formula & symmetry & case & theory & remark & result \\
\hline
RaTe & Fm-3m & (110) slab, 12.6 Å thin film & SCAN+rVV10 & - & calculated smallest direct gap 1.640 eV \\
Ti2FeAl3 & P63/mmc & (10-10) surface, 4.4 Å film & EAM (force field) & - & surface energy 1.13 J/m2 \\
TiV & P4/nmm & niobium at the titanium position, substitution level 1/16 & PET-OMAD-S (machine-learned potential) & - & substitution energy -0.02 eV \\
MgAgBi & - & (110)-oriented film, roughly 12 Å in thickness, outermost Ag sites occupied by Hg & HSE06 & - & work function 4.25 eV \\
LaTi$_{3}$O$_{7}$ & P2$_{1}$/m & chlorine at the oxygen position (site 5 of 7), substitution level 1/28 & r2SCAN+D3(BJ) & doubtful: a missing or small moment may come from starting with too little spin, or none & substitution energy 4.14 eV \\
Pd$_{5}$Zn$_{6}$ & C2/m & (110) slab, 10.5 Å thin film & HSE06 & doubtful: it includes the strain energy of another functional's geometry & surface energy 1.18 J/m2 \\
Ti$_{2}$Rh & I4/mmm & silicon at the titanium position, substitution level 1/18 & SOGGA & - & density of states within about 0.4 eV of the Fermi level 0.643 states/eV per atom \\
WRh$_{3}$ & Pm-3m & - & PBEsol & - & lowest optical phonon at the zone centre (negative if imaginary) 100.9 cm⁻¹ \\